Calculated properties

Formula & Space group & Theory & Volume [Å³ per atom] \\
\hline
AgCs$_2$F$_3$ & Immm & PET-MAD-S 1.6 (machine-learned potential) & 22.2 \\